DFT results

TiNiRhGa (I-4m2, no. 119) by r2SCAN meta-GGA → elastic constant (C11) 241 GPa, elastic constant (C12) 185 GPa, elastic constant (C13) 164 GPa, elastic constant (C33) 279 GPa, elastic constant (C44) 91.4 GPa, elastic constant (C66) 150 GPa
Zn<sub>2</sub>Ge<sub>2</sub>AsP<sub>3</sub> (C2, no. 5) by r2SCAN meta-GGA → elastic constant (C46) 0.1 GPa
La<sub>3</sub>Zn<sub>2</sub>Al<sub>4</sub> (C2/m, no. 12) by r2SCAN meta-GGA → elastic constant (C46) -4.1 GPa
Pb<sub>3</sub>Zr<sub>2</sub>TiO<sub>9</sub> (Cm, no. 8) by r2SCAN meta-GGA → elastic constant (C44) 69.3 GPa, elastic constant (C55) 67.9 GPa, elastic constant (C66) 24.5 GPa, elastic constant (C15) 1.4 GPa, elastic constant (C25) 9.1 GPa, elastic constant (C35) 20.0 GPa
TiTaCr (Imma, no. 74) by r2SCAN meta-GGA → elastic constant (C44) 61.4 GPa, elastic constant (C55) 27.5 GPa, elastic constant (C66) 57.6 GPa
La<sub>5</sub>RuSe<sub>4</sub> (I4/m, no. 87) by r2SCAN+rVV10 → elastic constant (C11) 138 GPa, elastic constant (C12) 47.7 GPa, elastic constant (C13) 25.2 GPa, elastic constant (C33) 107 GPa, elastic constant (C44) 23.1 GPa, elastic constant (C66) 34.7 GPa
Ca<sub>2</sub>Ir<sub>3</sub>AuGa<sub>4</sub> (P-4m2, no. 115) by r2SCAN meta-GGA → elastic constant (C11) 154 GPa, elastic constant (C12) 90.5 GPa, elastic constant (C13) 116 GPa, elastic constant (C33) 181 GPa, elastic constant (C44) 37.6 GPa, elastic constant (C66) 43.2 GPa
CaLa<sub>3</sub>Y<sub>3</sub>Se<sub>8</sub> (R-3m, no. 166) by r2SCAN+rVV10 → elastic constant (C11) 117 GPa, elastic constant (C12) 35.8 GPa, elastic constant (C13) 53.2 GPa, elastic constant (C33) 101 GPa, elastic constant (C44) 57.1 GPa, elastic constant (C14) -23.9 GPa
VSe<sub>4</sub> (C2/c, no. 15) by r2SCAN+rVV10 → elastic constant (C11) 69.6 GPa, elastic constant (C12) 7.9 GPa, elastic constant (C13) 23.6 GPa, elastic constant (C22) 33.8 GPa, elastic constant (C23) 9.1 GPa, elastic constant (C33) 35.3 GPa
La<sub>3</sub>Co<sub>2</sub>Sn<sub>3</sub> (C2/m, no. 12) by r2SCAN meta-GGA → elastic constant (C44) 42.7 GPa, elastic constant (C55) 14.4 GPa, elastic constant (C66) 42.9 GPa, elastic constant (C15) 5.5 GPa, elastic constant (C25) -5.2 GPa, elastic constant (C35) 2.6 GPa
Pt<sub>4</sub>Ag (R-3m, no. 166) by r2SCAN meta-GGA → elastic constant (C11) 358 GPa, elastic constant (C12) 184 GPa, elastic constant (C13) 170 GPa, elastic constant (C33) 308 GPa, elastic constant (C44) 28.8 GPa, elastic constant (C14) -7.4 GPa
SrRhH<sub>5</sub> (Pbcm, no. 57) by r2SCAN meta-GGA → elastic constant (C11) 104 GPa, elastic constant (C12) 29.1 GPa, elastic constant (C13) 32.0 GPa, elastic constant (C22) 105 GPa, elastic constant (C23) 31.2 GPa, elastic constant (C33) 102 GPa